Computed values

- H loss from Si3H8* to give SiH3SiHSiH3* and H* on the Si-terminated (112) facet of tetragonal-phase WSi2 already carrying 8.0 Cl adatoms per nm², slab cell with a surface area of 1.24 nm²: harmonic transition-state theory on r2SCAN+rVV10//rev-vdW-DF2 (remark: the same calculation in rev-vdW-DF2 missed its lab check on clean surfaces' barriers; the layer has a lower arrangement that the search missed; the surface itself rearranges; counts from the reactant's rearranged layer; the top may be too high, as its layer is in a higher form than the reactant's; may include a further rebuilding of the surface) log₁₀ of the reaction probability per gas-surface collision at 300 °C, without blocking by the layer -16.0
- reaction Rh(EtCp)(cod)* → Rh(EtCp)* + cod* on Rh(111) precovered with 5.7 CO per nm², 1.57 nm² cell, cod: 1,5-cyclooctadiene: harmonic transition-state theory on optB88-vdW//rev-vdW-DF2 (remark: the same calculation in rev-vdW-DF2 missed its lab check on clean surfaces' barriers; the barrier may be too high, as the path starts above the reactants' lowest state; any barrier to entering the layer is left out; DFT didn't follow the whole path; may be too fast, as any rise to the separated fragments isn't counted) log₁₀ of the reaction probability per gas-surface collision at 300 °C, without blocking by the layer 0.0
- Si2H6* → SiH3SiH2* + H* on acac-precovered Ru(0001) (2.5 acac/nm²), 1.59 nm² cell, acac: acetylacetonate: harmonic transition-state theory on optB88-vdW//rev-vdW-DF2 (remark: the same calculation in rev-vdW-DF2 missed its lab check on clean surfaces' barriers; any barrier to entering the layer is left out) log₁₀ of the reaction probability per gas-surface collision at 300 °C, without blocking by the layer 0.0
- the reaction SiH2Cl2* → SiHCl2* + H* on Si-terminated TaSi2(10-12) precovered with 9.2 Cl per nm², 1.53 nm² cell: harmonic transition-state theory on rev-vdW-DF2 (remark: this method missed its lab check on clean surfaces' barriers; the layer has a lower arrangement that the search missed; the barrier may be too high, as the path starts above the reactants' lowest state; the surface itself rearranges; counts from the reactant's rearranged layer; the top may be too high, as its layer is in a higher form than the reactant's; may include a further rebuilding of the surface; the layer is metastable) log₁₀ of the reaction probability per gas-surface collision at 300 °C, without blocking by the layer -22.3
- reaction AlH3(N(CH3)3)* → AlH2(N(CH3)3)* + H* on Ir(111) precovered with 1.9 hfac per nm², 1.61 nm² cell, hfac: hexafluoroacetylacetonate: harmonic transition-state theory on r2SCAN+rVV10//rev-vdW-DF2 (remark: the same calculation in rev-vdW-DF2 missed its lab check on clean surfaces' barriers; may be too fast, as any rise to the separated fragments isn't counted) log₁₀ of the reaction probability per gas-surface collision at 300 °C, without blocking by the layer 0.0
- dissociation of adsorbed SiH2Cl2 into SiHCl2* and H* on Si-terminated NbSi2(10-12) bearing 7.8 CH3O per nm², slab cell with a surface area of 1.53 nm²: harmonic transition-state theory on optB88-vdW//rev-vdW-DF2 (remark: the same calculation in rev-vdW-DF2 missed its lab check on clean surfaces' barriers; the saddle has no imaginary mode on a rigid slab; the surface itself rearranges; the layer rearranges into a higher form than its reference, and a lower one may exist) log₁₀ of the reaction probability per gas-surface collision at 300 °C, without blocking by the layer -15.4
- the reaction SiH3N(CH3)2* → N(CH3)2* + SiH3* on Ni-terminated δ-Ni2Si(100) (axes b < a < c) precovered with 13.4 Si per nm², 1.05 nm² cell: harmonic transition-state theory on RPBE//rev-vdW-DF2 (remark: the surface itself rearranges; may be too fast, as any rise to the separated fragments isn't counted) log10 γ at 300 °C, γ = reaction probability per gas-surface collision -11.6
- SiH3Cl(ads) → SiH2Cl(ads) + H(ads) on Me-amd-precovered (3.2 nm⁻²) Co/Si-terminated CoSi(100), 1.56 nm² cell, Me-amd: N,N'-dimethylacetamidinate: harmonic transition-state theory on rev-vdW-DF2 (remark: this method missed its lab check on clean surfaces' barriers; the layer has a lower arrangement that the search missed; the surface itself rearranges; the layer rearranges into a higher form than its reference, and a lower one may exist) log₁₀ of the reaction probability per gas-surface collision at 300 °C, without blocking by the layer -0.7